First-principles data

- Zr₃SSe₂Te₃ in P3m1: r²SCAN+rVV10 enthalpy of formation -1.36 eV/atom
- W₅Co₂Ni₅ in C2/m: PET-OMat-S (machine-learned potential) (remark: without LO-TO splitting) ω_max(Γ) 239 cm^-1
- Ta4W5 in P-3m1: EAM (force field) compression modulus 249 GPa
- Ba₄Rh₂Au₂CN in I4/mmm: OFR2 mean density of states in a window of roughly ±0.2 eV centred on EF 0.339 states/eV per atom